Computed values

HSE06 gives ScAlN₂ (C2/m, no. 12) (uniaxial strain ∥ [001]: -3%, transverse dimensions constant) a computed minimum direct band gap of 2.753 eV.
PBE predicts that LuIn₂GaO₆ (R3, no. 146) (keeping the ScIn₂GaO₆ lattice) has a computed minimum direct band gap of 2.812 eV.